{"formula": "Al2In2N2PAs", "sg": "Pmm2", "case": "+2% biaxial strain in the (100) plane, other dimensions held", "xc": "DFT-PBEsol", "density of states within about 0.2 eV of the Fermi energy [states/eV per atom]": 0.231, "total energy per atom referenced to zero strain [meV atom⁻¹]": 9.238, "average in-plane stress (tensile positive) [GPa]": 4.005}
{"formula": "half-Heusler MgPtSb", "sg": "F-43m", "xc": "HSE12", "density of states within about 0.2 eV of the Fermi energy [states/eV per atom]": 0.331, "average Fermi velocity [10⁵ m/s]": 10.04}
{"formula": "Ga2PSb", "sg": "P3m1", "case": "+0.5% uniaxial strain along [1-100]", "xc": "r2SCAN+SOC", "density of states within about 0.2 eV of the Fermi energy [states/eV per atom]": 0.022}
{"formula": "RuRh", "sg": "Pmmn, no. 59", "xc": "HISS", "density of states within about 0.2 eV of the Fermi energy [states/eV per atom]": 0.739, "average Fermi velocity [10⁵ m/s]": 6.662}
{"formula": "TaPd", "sg": "P4/nmm, no. 129", "case": "-1.5% biaxial strain in the (001) plane", "xc": "hybrid DFT (HSE06)", "density of states within about 0.2 eV of the Fermi energy [states/eV per atom]": 0.355, "total energy per atom referenced to zero strain [meV atom⁻¹]": 7.337, "average in-plane stress (tensile positive) [GPa]": -4.825}
{"formula": "TiNiIrAl", "sg": "F-43m", "case": "at 8 GPa", "xc": "hybrid DFT (HSE06)", "density of states within about 0.2 eV of the Fermi energy [states/eV per atom]": 0.476, "average Fermi velocity [10⁵ m/s]": 5.098}
{"formula": "MoPt2-type VPt2", "sg": "Immm", "case": "-2.25% biaxial strain in the (010) plane", "xc": "hybrid DFT (HSE06)", "density of states within about 0.2 eV of the Fermi energy [states/eV per atom]": 0.462, "average Fermi velocity [10⁵ m/s]": 6.923, "total energy per atom referenced to zero strain [meV atom⁻¹]": 17.31, "average in-plane stress (tensile positive) [GPa]": -9.426}
{"formula": "CoCu5", "sg": "P4/mmm, no. 123", "xc": "DFT-PBEsol", "density of states within about 0.2 eV of the Fermi energy [states/eV per atom]": 0.591, "spin polarization near the Fermi level [%]": -49.11, "highest spin moment of any atom [Bohr magnetons]": 1.608}
{"formula": "Pt2SiGe3", "sg": "P3m1, no. 156", "xc": "DFT (r2SCAN)", "density of states within about 0.2 eV of the Fermi energy [states/eV per atom]": 0.390}
{"formula": "GaAl3N2As2", "sg": "P3m1, no. 156", "case": "on the lattice of GaAl3N2P2", "xc": "optB88-vdW", "density of states within about 0.2 eV of the Fermi energy [states/eV per atom]": 0.078}
{"formula": "Bi2Te5", "sg": "C2/m, no. 12", "xc": "rVV10", "density of states within about 0.2 eV of the Fermi energy [states/eV per atom]": 0.218}
{"formula": "In3AlN3As", "sg": "Cm, no. 8", "case": "on the lattice of Ga3AlN3As", "xc": "hybrid DFT (HSE06)", "density of states within about 0.2 eV of the Fermi energy [states/eV per atom]": 0.050}
{"formula": "TiMoN", "sg": "P4/nmm, no. 129", "xc": "optB88-vdW", "density of states within about 0.2 eV of the Fermi energy [states/eV per atom]": 0.621}
{"formula": "TaNbAsP", "sg": "Pmm2, no. 25", "xc": "DFT (r2SCAN)", "density of states within about 0.2 eV of the Fermi energy [states/eV per atom]": 0.093}
{"formula": "LuSc3In4", "sg": "I4/mmm, no. 139", "xc": "DFT-PBEsol", "density of states within about 0.2 eV of the Fermi energy [states/eV per atom]": 0.875}
{"formula": "TiPS", "sg": "P4/nmm, no. 129", "case": "on the lattice of ZrPS", "xc": "LDA (VWN)", "density of states within about 0.2 eV of the Fermi energy [states/eV per atom]": 0.522}
{"formula": "NbPt2Al", "sg": "P4/mmm, no. 123", "xc": "DFT-PBEsol", "density of states within about 0.2 eV of the Fermi energy [states/eV per atom]": 0.651, "average Fermi velocity [10⁵ m/s]": 4.147, "GH [GPa]": 81.77, "VRH Young's modulus [GPa]": 219.3, "C11 [GPa]": 309.7, "C12 [GPa]": 161.5}
{"formula": "Sc3N2", "sg": "R-3m, no. 166", "xc": "DFT (LDA)", "density of states within about 0.2 eV of the Fermi energy [states/eV per atom]": 0.619}
{"formula": "PdCuZn2", "sg": "P4/mmm", "xc": "DFT-PBEsol", "density of states within about 0.2 eV of the Fermi energy [states/eV per atom]": 0.319, "average Fermi velocity [10⁵ m/s]": 8.649, "GH [GPa]": 31.94, "VRH Young's modulus [GPa]": 89.46, "C11 [GPa]": 152.9, "C12 [GPa]": 149.1}
{"formula": "Zr2VC3", "sg": "Immm", "xc": "MS-B86bl", "density of states within about 0.2 eV of the Fermi energy [states/eV per atom]": 0.355}
{"formula": "LaNi2P2", "sg": "I4/mmm, no. 139", "xc": "hybrid DFT (HSE06)", "density of states within about 0.2 eV of the Fermi energy [states/eV per atom]": 0.271}
{"formula": "TaWCN", "sg": "Pmm2, no. 25", "xc": "HSE12", "density of states within about 0.2 eV of the Fermi energy [states/eV per atom]": 0.042}
{"formula": "Pt3CuAl2", "sg": "P3m1, no. 156", "xc": "DFT (r2SCAN)", "density of states within about 0.2 eV of the Fermi energy [states/eV per atom]": 0.449, "GH [GPa]": 51.13, "VRH Young's modulus [GPa]": 139.9, "C11 [GPa]": 245.8, "C12 [GPa]": 136.7, "C13 [GPa]": 128.6}
{"formula": "MoPt3", "sg": "I4/mmm", "xc": "DFT (r2SCAN)", "density of states within about 0.2 eV of the Fermi energy [states/eV per atom]": 0.723, "average Fermi velocity [10⁵ m/s]": 4.545}